- NiKSO4 (space group C2/m, #12): PBE+U max. atomic spin moment ms 1.850 μB
- NaMoIn2F6 (space group Fm-3m): PBEsol max. atomic spin moment ms 2.417 μB
- UNI, sheet: HSE06 max. atomic spin moment ms 1.934 μB
- CrNa3H6 (space group C2/m, #12), biaxially strained by -1% in the (001) plane: LDA max. atomic spin moment ms 2.865 μB